{"formula": "ordered Cd₀.₅Hg₀.₂₅Zn₀.₂₅Se₀.₂₅S₀.₇₅", "sg": "Pmm2", "xc": "optB88-vdW", "remark": "doubtful: it includes the strain energy of another functional's geometry", "E_mix (ref. Cd₂HgZnSe₄ and Cd₂HgZnS₄, both Pmm2) [meV per atom]": 6.319}